formula & space group & functional & remark & ΔE_f [eV/atom] \\
\hline
Rb2AgAuTe2 & P-6m2, no. 187 & DFT (LDA) & doubtful: it includes the strain energy of another functional's geometry & -0.6 \\
KNa2As & Fm-3m, no. 225 & RPA@r2SCAN & - & -0.5 \\
Ba2LaFeO6 & Fm-3m & hybrid DFT (HSE06) & not the ground state & -2.4 \\
Ag3InAl2Se6 & I-4, no. 82 & mBEEF & doubtful: it includes the strain energy of another functional's geometry & -0.6 \\
Ta2CB & P-6m2, no. 187 & hybrid DFT (HSE06) & - & -0.4 \\
CsYSe2 & R3m, no. 160 & SCAN & doubtful: it includes the strain energy of another functional's geometry & -2.0 \\
Al2PBi & I-42d & hybrid DFT (HSE06) & - & -0.3 \\
AgTeF6 & Fm-3m & rSCAN & doubtful: it includes the strain energy of another functional's geometry & -1.9 \\
As2OS2 & Cmc21, no. 36 & MACE-MPA-0+D3(BJ) (machine-learned potential) & - & -0.5 \\
CuAuZnGeS4 & I-4, no. 82 & MS1 & doubtful: it includes the strain energy of another functional's geometry & -0.3 \\
Li2MgGeS4 & I-4, no. 82 & DFT (r2SCAN) & - & -1.2 \\
CaZnIn & C2/m, no. 12 & optB88-vdW & doubtful: it includes the strain energy of another functional's geometry & -0.4 \\